Calculations on Rh4Pt5Zn [P4/mmm] with BEEF-vdW yield a density of states within about 0.2 eV of the Fermi level of 1.491 states/eV per atom.

Calculations on the Np2Se5 (001) surface [P42/nmc, tetragonal] (10.3 Å film) with rVV10 yield a density of states within about 0.2 eV of the Fermi level of 1.089 states/eV per atom and a spin polarisation near the Fermi level of 88.60 %.